First-principles data

When rhombohedral Ca2NCl (space group R-3m) is calculated with HSE06 under pressure (with r2SCAN's cells and pressures), the dE_g/d ln V of the lowest direct gap (HSE06) is 2.04 eV.

When cubic Cs2InGaF6 (space group Fm-3m) is calculated with HSE06 under pressure (with r2SCAN's cells and pressures), the dE_g/d ln V of the lowest direct gap (HSE06) is 2.51 eV.

We ran HSE06 under pressure (with r2SCAN's cells and pressures) on monoclinic Ba3As2S8 (space group C2/c) and found that its dE_g/d ln V of the lowest direct gap (HSE06) is 2.89 eV.